Calculated properties

- Sc substituting for Al at the Σ3 (112)[1-10] symmetric tilt grain boundary in L12 Al3Sc, 0.61 solute atoms per nm²: r2SCAN (remark: not checked against measurements) segregation energy at the most favorable site relative to the corresponding bulk Al3Sc site, negative if segregating -1.89 eV